{"formula": "Tl2MgZnH6", "sg": "No. 225", "xc": "PBEsol", "electron effective mass [m0]": 0.24}
{"formula": "BiSb3Se3Te3", "case": "sheet", "xc": "GLLB-SC", "electron effective mass [m0]": 0.12}
{"formula": "InSbS3", "sg": "No. 160", "xc": "TPSS", "electron effective mass [m0]": 0.26}
{"formula": "Mg2Cd4S3Se3", "sg": "No. 156", "xc": "r²SCAN", "electron effective mass [m0]": 0.18}
{"formula": "Mg4ZnCdO6", "sg": "No. 6", "case": "+0.5% (001) biaxial strain", "xc": "mBJ", "electron effective mass [m0]": 0.39}
{"formula": "WMoO6", "case": "sheet, +2% in-plane uniaxial strain perpendicular to the shortest lattice vector", "xc": "PBEsol", "electron effective mass [m0]": 0.67}
{"formula": "bromargyrite (silver bromide)", "case": "-1% (111) biaxial strain", "xc": "WC", "electron effective mass [m0]": 0.18, "measured": "unstrained AgBr (Fm-3m): electron mass 0.3 m_e (polaron mass, low magnetic field, approximate, cyclotron resonance)"}
{"formula": "SnZrSe4", "sg": "No. 82", "case": "+1% (001) biaxial strain", "xc": "r²SCAN", "electron effective mass [m0]": 0.66}
{"formula": "SnGe3O8", "sg": "C2/m", "case": "-0.5% uniaxial strain along [001]", "xc": "PBEsol", "electron effective mass [m0]": 0.23}
{"formula": "InAlSeTe", "sg": "No. 156", "case": "(0001) plane strained biaxially by +1.6%, remaining dimensions unchanged", "xc": "LDA", "electron effective mass [m0]": 0.11}
{"formula": "AsGaY2N4", "sg": "No. 6", "xc": "PBEsol", "electron effective mass [m0]": 2.59}
{"formula": "KLaHf2O6", "sg": "No. 25", "xc": "PBE", "electron effective mass [m0]": 0.71}
{"formula": "Mg3SnZr2O9", "sg": "No. 65", "case": "pressure: 12 GPa", "xc": "PBEsol", "electron effective mass [m0]": 0.35}
{"formula": "ScIn3N4", "sg": "No. 8", "case": "+2.4% (001) biaxial strain", "xc": "PBEsol", "electron effective mass [m0]": 0.11}
{"formula": "CaPbZr2O6", "sg": "No. 121", "xc": "r²SCAN", "remark": "doubtful", "electron effective mass [m0]": 0.52}
{"formula": "InSc2Al3N6", "sg": "No. 38", "xc": "mBJ", "electron effective mass [m0]": 0.56}
{"formula": "thortveitite-type zinc pyrophosphate", "xc": "PBE", "electron effective mass [m0]": 0.41}
{"formula": "Rb2FBr", "sg": "P4/mbm", "case": "+1% uniaxial strain along [100], other dimensions held", "xc": "r²SCAN", "electron effective mass [m0]": 0.42}
{"formula": "Sn4Se5S3", "sg": "No. 8", "case": "+1% uniaxial deformation along [100]", "xc": "PBE+D3", "electron effective mass [m0]": 0.36}
{"formula": "Sr2SnZrO6", "sg": "No. 87", "xc": "optB88-vdW", "electron effective mass [m0]": 0.50}
{"formula": "Zr2GeSiO8", "sg": "No. 119", "xc": "PBE", "remark": "doubtful", "electron effective mass [m0]": 1.71}
{"formula": "LaBeSbO", "sg": "No. 129", "xc": "PBE", "electron effective mass [m0]": 0.36}
{"formula": "Cd3Zn3S5Se", "sg": "No. 8", "case": "(001) plane strained biaxially by +1%, remaining dimensions unchanged", "xc": "optB88-vdW", "electron effective mass [m0]": 0.13}
{"formula": "HgMg3S2Se2", "sg": "No. 156", "xc": "LDA", "electron effective mass [m0]": 0.13}
{"formula": "alumina", "sg": "No. 58", "case": "pressure: 8 GPa", "xc": "PBEsol", "electron effective mass [m0]": 0.39}
{"formula": "Na2ZnSe2", "sg": "Ibam", "xc": "LDA", "electron effective mass [m0]": 0.17}
{"formula": "Ba2ZrSnO6", "sg": "No. 123", "case": "-0.5% uniaxial deformation along [100]", "xc": "WC", "electron effective mass [m0]": 0.30}
{"formula": "YSc3In2N6", "sg": "No. 8", "xc": "PBE", "remark": "doubtful", "electron effective mass [m0]": 0.37}
{"formula": "tetragonal copper(I) sulfide", "xc": "LDA", "electron effective mass [m0]": 0.25}
{"formula": "Hf3ZrO8", "sg": "No. 121", "case": "-1.2% (100) biaxial strain", "xc": "PBE", "electron effective mass [m0]": 0.85}
{"formula": "Hf2SiN4", "sg": "No. 122", "xc": "LAK", "electron effective mass [m0]": 0.58}
{"formula": "PbIn2ZrO6", "sg": "R32", "xc": "LDA", "electron effective mass [m0]": 0.86}